Calculated properties

H₂O₂/InP(110) adsorption system with a bare substrate, coverage 0.68 × 10¹⁴ cm⁻², molecular state
functional: r2SCAN+rVV10
remark: at best metastable, as a reacted form is lower in r2SCAN+rVV10
shortest bond from adsorbate O to surface In: 2.36 Å
largest change in O-H bond length on adsorption: 0.023 Å
largest change in O-O bond length on adsorption: -0.006 Å

atomic O adsorbed on fluorinated bixbyite In2O3(111), with 10.1 F per nm², areal density of adsorbates: 0.56 nm⁻²
functional: r2SCAN+rVV10
remark: one of several forms of this termination; a bond of the surface opens
shortest bond from adsorbate O to surface In: 2.07 Å
shortest bond from adsorbate O to surface O: 1.48 Å